| Crystal | System | Theory | Remark | Hf 4f7/2 BE shift from the substrate signal [eV] | Initial-state component of the Hf 4f7/2 binding energy shift with respect to the substrate line [eV] | Screening component of the substrate-referenced hafnium 4f7/2 binding-energy shift [eV] |
|---|---|---|---|---|---|---|
| HfO2(001) (monoclinic, fluorinated, bridging F: 7.6 nm⁻²) | surface Hf atom (bonded to 2 F and 3 O, and to 2 F of the adsorbate; 0.8 Å below the adsorbate-free surface's top heavy atom) beside reacted F2 (split into 2 × F (on Hf)), adsorption density 0.95 nm⁻² | r2SCAN ΔSCF on r2SCAN+rVV10 geometries | its lab check passed, but had no case like this; one of several forms of this termination; the surface is metastable, as it has a lower form; other products may be lower; less sure for a transition metal in a compound | 0.78 | 0.23 | 0.55 |